Calculations on Ba2CoCuN (space group P4/mmm) with r2SCAN yield a N(E_F) of 0.46 per eV per atom.
With r2SCAN, we obtain for Hf4N3 (space group I4/mmm) a N(E_F) of 0.42 per eV per atom.
Calculations on Hf2PdSi2 (space group Immm) with r2SCAN yield a N(E_F) of 0.47 per eV per atom.
With r2SCAN, we obtain for RhPd8Zn2 (space group C2/m) a N(E_F) of 0.97 per eV per atom.
Calculations on CeRu2P2 (space group I4/mmm) with r2SCAN yield a N(E_F) of 0.61 per eV per atom.
Calculations on Li2PaPt2 (space group R-3m) with r2SCAN yield a N(E_F) of 0.66 per eV per atom.
With r2SCAN, we obtain for LaZnGa3 (space group I4mm) a N(E_F) of 0.25 per eV per atom.
Calculations on CaYIn4 (space group Pmmm) with r2SCAN yield a N(E_F) of 0.45 per eV per atom.